Within DFT-r2SCAN, Hg2TeS [Cm] is found to have an E_f of -0.17 eV atom⁻¹.